DFT results

[PBEsol] TaMoN in P4/nmm, (110) surface, 10.8 Å film: work function = 3.9 eV
[HISS] Mg6PtAg2 in P-3m1, (10-10) surface, 16.2 Å film (remark: doubtful: the cells may differ in a second way, such as a distortion that only some of them made, so their differences needn't come from the stated change): work function = 3.6 eV
[r²SCAN] WNi3Zn2 in P4/mmm, (101) surface, 5.1 Å film: work function = 4.4 eV
[r2SCAN+SOC] Y6GeTe3Se2 in C2/m, (010) surface, 6.2 Å film: work function = 2.7 eV